Computed values

The (102) surface of Rb3Ag in P21/m was studied in r2SCAN, where its surface energy equals 0.10 J/m².

CaZn10In in I41/amd was studied in r2SCAN, where its volume equals 16.3 Å³ per atom.

The (100) surface plane of scandium titanium oxide (Sc2TiO5) in Cmc2_1, No. 36 was studied in r2SCAN, where its surface energy equals 0.99 J/m².

Within r2SCAN's bands fitted to HSE06's (with spin-orbit coupling), stannite Cu2CdSiTe4 in I-42m (temperature: 600, bands: hse06, carriers: electrons, doping: 19) is found to have a band gap of the bands used, in HSE06 with spin-orbit coupling of 1.09 eV.

Within HSEsol, barium aluminum selenide (BaAl4Se7) in Pc, No. 7 (remark: without LO-TO splitting) is found to have a highest zone-center phonon frequency of 442 cm⁻¹.

Within r2SCAN, the (100) surface plane of Li2Ge3B12 in P4_2/mmc, No. 131 is found to have a surface energy of 1.47 J/m².

Within r2SCAN+rVV10, Ga4GeSb2Se in I-42m, No. 121 is found to have a shear modulus of 35 GPa and a Young's modulus of 87 GPa.

Within Boltzmann equation in r2SCAN, with Si's mass set to 118.7, ZnSiSb2 in I-42d (temperature: 300, mass of: Si, mass: 118.7) is found to have a mean lattice thermal conductivity at 300 K by the Boltzmann equation in r2SCAN, with one element's mass changed of 17.35 W/(m K), a lattice thermal conductivity in its best direction at 300 K by the Boltzmann equation in r2SCAN, with one element's mass changed of 17.83 W/(m K), a lattice thermal conductivity in its worst direction at 300 K by the Boltzmann equation in r2SCAN, with one element's mass changed of 17.11 W/(m K), a ratio of the best direction's lattice thermal conductivity to the worst's at 300 K by the Boltzmann equation in r2SCAN, with one element's mass changed of 1.04, a mean lattice thermal conductivity with one isotope of each element at 300 K by the Boltzmann equation in r2SCAN, with one element's mass changed of 17.75 W/(m K) and a mean width of the phonons, as a share of their frequency, at 300 K by the Boltzmann equation in r2SCAN, with one element's mass changed of 0.68 %.